Simulation summary

Compound, Space group, Functional, Remark, Mixing energy relative to Si3C2Ge and Si3C2Sn in the P21 structure [meV atom⁻¹]
Si6C4SnGe, P1, optB88-vdW, doubtful: it includes the strain energy of another functional's geometry, 16.30